DFT results

the gas-phase dissociative ionization e⁻ + Te(tBu) → Te + tBu⁺ + 2 e⁻ | ωB97M-V//ωB97X-D3(BJ) (remark: not checked against measurements) | thermochemical threshold at 0 K: 8.60 eV
HfO2 with the monoclinic P21/c structure and dual cation substitution by In (6.25%) and Ta (6.25%), fully relaxed Hf28In2Ta2O64 supercell, one special quasi-random structure | DFT-HSE06 | one third of the trace of the static dielectric tensor at fixed strain: 17.6 | lowest principal clamped static permittivity ε^S: 14.7 | median principal value of the static relative permittivity tensor, constant strain: 18.2 | highest principal static relative permittivity at constant strain: 19.9
Cl transfer to the surface, SiCl2OC(CH3)(CHC(CH3)(O))* → SiClOC(CH3)(CHC(CH3)(O))* + Cl*, on Si-terminated CoSi2(111) | r²SCAN+rVV10//rev-vdW-DF2 (remark: not checked against measurements) | reaction energy with each species adsorbed separately: 0.01 eV
a-SiO2 (4.1 OH/nm²) bearing O-MoOF3* from O-H* + MoOF4 → O-MoOF3* + HF, H2 adsorbed, 1.45 nm² supercell | transition-state theory on ωB97M-V//r²SCAN+rVV10 (remark: not checked against measurements; one patch of a glass that a learned potential made; the slab has a lower form) | Arrhenius E_des for intact molecular desorption at 250 °C: 0.02 eV | log10(k_des/s⁻¹) for molecular desorption at 150 °C: 12.0 | log10(k_des/s⁻¹) for molecular desorption at 250 °C: 12.0 | log10(k_des/s⁻¹) for molecular desorption at 350 °C: 12.1 | log10(k_des/s⁻¹) for molecular desorption at 450 °C: 12.0
reaction of adsorbed H2 with adsorbed F to give adsorbed HF and adsorbed H on Si-terminated IrSi(011) (lattice constants b < a < c) | rev-vdW-DF2 | r‡(H–H), breaking bond: 1.10 Å | H-F separation at the saddle point for the nascent bond: 1.16 Å | magnitude of the TS imaginary frequency with the slab atoms held fixed: 950 cm^-1 | net atomic Bader charges summed over the adsorbate in the transition state: -0.78 e | ZPVE correction to the forward barrier height: 0.02 eV
pristine m-HfO2(-111) after substitution of S for 3.1 O/nm², 1.31 nm² surface cell | RPBE//r²SCAN+rVV10 | surface-modification-induced change in vacuum level relative to the electrostatic potential at the slab center: 0.91 eV
face-centered cubic Cu(111) coated with a thin melt-quenched SiC film, 43×10¹⁴ atoms/cm² in the layer, 2-sample average, 89 Å² lateral cell | r²SCAN + Boltzmann transport (remark: this method missed its lab check; a learned potential made the layer) | diffuse scattering fraction 1 - p (0 for specular scattering): 1.061 | (ρ_film − ρ_0)·t/2 for a thick film with two identical surfaces: 12.38 μΩ cm nm
diamond cubic Si, complex of Co at an interstitial site and substitutional B, charge 0, spin 1, about C3v symmetry, nucleus: Si with 1 B at 2.09 Å and 3 Si at 2.39 Å, 4.26 Å from the atom with the most spin | PBEsol on HSE06 geometries | N↑ − N↓ in the atom's Voronoi cell: 0.003 electrons
gas-phase protolysis Ni(tmeda)Cl2 + HCOOH → Ni(tmeda)(HCOO)Cl + HCl, tmeda: tetramethylethylenediamine | ωB97X-V | Ni-O bond length in the first product (bond formed by the reaction): 2.07 Å | Mayer bond order of the first product's new nickel–oxygen bond: 0.80 | Hirshfeld atomic charge of nickel in product 1: 0.31 e
gaseous GaMe2(NHtBu), name: (tert-butylamido)dimethylgallium | ωB97X-D3(BJ) | E_ZPE: 5.747 eV
third intermediate in the aqueous cleavage of the Si-N bond of Si(NHSiH3)(NH2)2-NH2 (a cluster model of silicon nitride) by acid hydrolysis with H3O⁺, 3 further explicit waters, etchant at 1 mol/L, associative path; at this point: adduct | ωB97M-V/SMD//B3LYP-D4 | Si(central)–N(leaving) Wiberg index: 0.43 | charge of the central Si in Knizia's intrinsic atomic orbital scheme: 1.74 e | IAO atomic charge on the departing N atom: -0.76 e | Si–O Wiberg index for the newly created bond: 0.74
electron-induced dipolar dissociation of gaseous Ru(OH)2 into Ru(OH)⁺ and OH⁻ | PBE0-D3(BJ)//ωB97X-D3(BJ) (remark: not checked against measurements) | thermochemical threshold at 0 K: 9.99 eV
rhombohedral Bi2Te3, Cr at an interstitial site | r²SCAN+rVV10 with HSE06 band edges (remark: a lower state may be missing; this method missed its lab check on levels) | zero-phonon line (ZPL) for hole capture at q = +1: 0.43 eV | relaxation energy E_rel (hole capture, initial charge +1): 0.11 eV | luminescence band width at 300 K for capture of a hole by the defect with charge +1: 0.18 eV
cubic Ir (Fm-3m), substitutional Sn on the Ir site at the (111) intrinsic stacking fault | DFT-r2SCAN (remark: not checked against measurements) | segregation energy at the site closest to the fault plane (negative = bound): -0.294 eV
the gas-phase dissociation GaHMe2 → GaHMe + CH3 | r²SCAN-D4//ωB97X-D3(BJ) (remark: not checked against measurements) | bond dissociation energy at 0 K: 2.98 eV
pristine monoclinic ZrO2(-111), Cl atom (bonded to 2 Zr of the surface; one of 2 alike) of the adsorbed product of the step HfCl3* → HfCl2* + Cl* (earlier: HfCl4 dissociates at its bond to Cl), surface concentration Γ = 0.75 nm⁻² | HSE06 ΔSCF on r²SCAN+rVV10 geometries (remark: not checked against measurements; the product may have lower forms) | ΔBE(Cl 2p3/2) vs. Cl bonded to Hf in HfCl4(g): -2.95 eV